Simulation summary

IGZO in P2/m, iridium-for-gallium substitution, Ga and Zn ordered in rows, charge +1, spin 1/2, about Cs symmetry, nucleus: In with 6 O at 2.16 to 2.23 Å, 5.0 Å from the atom with the most spin, mean of 2 alike / DD-PBE0 on HSE06 geometries / CQ(¹¹⁵In): 187 MHz / Voronoi spin population of the atom: 0.000 electrons
cubic indium sesquioxide, nickel-for-indium substitution, charge 0, spin 1/2, on the In site with 6 O at a mean 2.18 Å, about Ci symmetry, nucleus: In with 6 O at 2.13 to 2.24 Å, 3.27 Å from the atom with the most spin, mean of 2 alike / DFT-HSE06 / CQ(¹¹⁵In): 137 MHz / asymmetry parameter of the electric-field-gradient (EFG) tensor: 0.79 / Voronoi spin population of the atom: 0.001 electrons